Calculated properties

crystal; space group; case; method; total energy per atom referenced to zero strain [meV per atom]; average in-plane normal stress (+ tensile, − compressive) [GPa]
ordered Ge0.5Si0.5O2; Cmmm, no. 65; biaxial ε∥ = +2%, (001) plane; PET-OMat-S (machine-learned potential); 7.643; 6.531